We ran MACE-MPA-0 (machine-learned potential) on GaAlBP3 (P3m1) and found that its polycrystalline shear modulus in the Voigt-Reuss-Hill approximation is 42.72 GPa, its Young's modulus E in the Hill approximation is 110.6 GPa, its second-order elastic constant C11 is 141.0 GPa, its second-order elastic constant C12 is 59.78 GPa, its second-order elastic constant C13 is 52.72 GPa and its second-order elastic constant C33 is 199.8 GPa.
We ran Stillinger-Weber (force field) on Cd4S2SeTe (I-4) and found that its polycrystalline shear modulus in the Voigt-Reuss-Hill approximation is 31.74 GPa, its Young's modulus E in the Hill approximation is 79.64 GPa, its second-order elastic constant C11 is 89.00 GPa, its second-order elastic constant C12 is 36.70 GPa, its second-order elastic constant C13 is 36.83 GPa and its second-order elastic constant C33 is 87.78 GPa.
When Au2ZnSiS2Te2 (C2) is calculated with DFT (PBEsol), the polycrystalline shear modulus in the Voigt-Reuss-Hill approximation is 18.75 GPa, the Young's modulus E in the Hill approximation is 49.31 GPa, the ν (Hill average) is 0.315, the polycrystalline longitudinal elastic wave velocity v_l is 3.258 km s⁻¹ and the transverse acoustic velocity v_T in polycrystalline form is 1.695 km s⁻¹.
We ran rVV10 on ordered In0.25Ga0.75Te0.25Se0.75 (Cm) and found that its polycrystalline shear modulus in the Voigt-Reuss-Hill approximation is 14.91 GPa, its Young's modulus E in the Hill approximation is 37.89 GPa and its ν (Hill average) is 0.271.
When ScInPbCl6 (P312) is calculated with PET-OMat-S (machine-learned potential), the polycrystalline shear modulus in the Voigt-Reuss-Hill approximation is 4.54 GPa, the Young's modulus E in the Hill approximation is 12.32 GPa, the second-order elastic constant C11 is 29.23 GPa, the second-order elastic constant C12 is 19.94 GPa, the second-order elastic constant C13 is 9.62 GPa and the second-order elastic constant C33 is 12.27 GPa.
When Sr2ScLaIr (P4/mmm) is calculated with PET-MAD-S 1.6 (machine-learned potential), the polycrystalline shear modulus in the Voigt-Reuss-Hill approximation is 17.29 GPa, the Young's modulus E in the Hill approximation is 44.29 GPa, the second-order elastic constant C11 is 61.47 GPa, the second-order elastic constant C12 is 3.41 GPa, the second-order elastic constant C13 is 25.49 GPa and the second-order elastic constant C33 is 88.83 GPa.
When BaSr2Mg (Fm-3m) is calculated with PET-OMat-S (machine-learned potential), the polycrystalline shear modulus in the Voigt-Reuss-Hill approximation is 12.07 GPa, the Young's modulus E in the Hill approximation is 28.17 GPa, the second-order elastic constant C11 is 25.43 GPa, the second-order elastic constant C12 is 8.42 GPa, the second-order elastic constant C44 is 15.26 GPa and the ν (Hill average) is 0.167.
We ran PET-MAD-S 1.6 (machine-learned potential) on Rb4ZnAs2 (R-3m) and found that its polycrystalline shear modulus in the Voigt-Reuss-Hill approximation is 6.59 GPa, its Young's modulus E in the Hill approximation is 17.20 GPa, its second-order elastic constant C11 is 24.06 GPa, its second-order elastic constant C12 is 9.56 GPa, its second-order elastic constant C13 is 8.10 GPa and its second-order elastic constant C33 is 33.01 GPa.
We ran PET-OMAD-S (machine-learned potential) on CdAs2 (I4122) (at 1.5 GPa) and found that its polycrystalline shear modulus in the Voigt-Reuss-Hill approximation is 18.68 GPa, its Young's modulus E in the Hill approximation is 49.66 GPa, its second-order elastic constant C11 is 52.28 GPa, its second-order elastic constant C12 is 41.22 GPa, its second-order elastic constant C13 is 43.21 GPa and its second-order elastic constant C33 is 92.24 GPa.
When MgTiRhAl (F-43m) is calculated with PET-OMat-S+D3(BJ) (machine-learned potential), the polycrystalline shear modulus in the Voigt-Reuss-Hill approximation is 68.86 GPa, the Young's modulus E in the Hill approximation is 177.4 GPa, the second-order elastic constant C11 is 185.3 GPa, the second-order elastic constant C12 is 116.5 GPa, the second-order elastic constant C44 is 109.2 GPa and the ν (Hill average) is 0.288.
We ran MACE-MPA-0 (machine-learned potential) on Ti2Mo2CN (Imm2) and found that its polycrystalline shear modulus in the Voigt-Reuss-Hill approximation is 87.28 GPa, its Young's modulus E in the Hill approximation is 231.0 GPa, its ν (Hill average) is 0.323, its polycrystalline longitudinal elastic wave velocity v_l is 6.927 km s⁻¹, its transverse acoustic velocity v_T in polycrystalline form is 3.541 km s⁻¹ and its Θ_D (elastic) is 509.3 K.
We ran PET-MAD-S 1.6 (machine-learned potential) on LiAlSe2 (P-3m1) and found that its polycrystalline shear modulus in the Voigt-Reuss-Hill approximation is 31.25 GPa, its Young's modulus E in the Hill approximation is 78.86 GPa, its second-order elastic constant C11 is 129.2 GPa, its second-order elastic constant C12 is 47.68 GPa, its second-order elastic constant C13 is 17.20 GPa and its second-order elastic constant C33 is 90.50 GPa.
We ran PET-OMat-S (machine-learned potential) on Cd4MgBeSe5Te (Cm) and found that its polycrystalline shear modulus in the Voigt-Reuss-Hill approximation is 16.59 GPa, its Young's modulus E in the Hill approximation is 44.33 GPa, its ν (Hill average) is 0.336, its polycrystalline longitudinal elastic wave velocity v_l is 3.687 km s⁻¹, its transverse acoustic velocity v_T in polycrystalline form is 1.832 km s⁻¹ and its Θ_D (elastic) is 201.2 K.
We ran MACE-MPA-0 (machine-learned potential) on CaAgCu (P4/nmm) and found that its polycrystalline shear modulus in the Voigt-Reuss-Hill approximation is 18.77 GPa, its Young's modulus E in the Hill approximation is 49.30 GPa, its second-order elastic constant C11 is 60.70 GPa, its second-order elastic constant C12 is 29.83 GPa, its second-order elastic constant C13 is 38.34 GPa and its second-order elastic constant C33 is 64.77 GPa.
We ran MACE-MPA-0 (machine-learned potential) on RbVCl6 (F-43m) and found that its polycrystalline shear modulus in the Voigt-Reuss-Hill approximation is 2.12 GPa, its Young's modulus E in the Hill approximation is 5.62 GPa, its second-order elastic constant C11 is 6.78 GPa, its second-order elastic constant C12 is 4.52 GPa, its second-order elastic constant C44 is 3.24 GPa and its ν (Hill average) is 0.323.
We ran PET-OMat-S (machine-learned potential) on Y2Pt3RhAl2 (P3m1) and found that its polycrystalline shear modulus in the Voigt-Reuss-Hill approximation is 46.04 GPa, its Young's modulus E in the Hill approximation is 122.5 GPa, its second-order elastic constant C11 is 195.7 GPa, its second-order elastic constant C12 is 109.5 GPa, its second-order elastic constant C13 is 79.04 GPa and its second-order elastic constant C33 is 170.0 GPa.